Calculated properties

RbLiCl2 [Cmcm] by r²SCAN → electronic contribution to the dielectric constant 2.42
NiH [P63mc] by r²SCAN → volume 7 Å³/atom
PdCdSb [F4̄3m] by r²SCAN → magnetization M 0.0 μ_B/atom
ErTaO4 [P2/c] by PBEsol, fully quasi-harmonic → PBEsol orientation-averaged coefficient of linear thermal expansion α at 300 K in the full quasiharmonic approximation 8.7 ×10⁻⁶ K⁻¹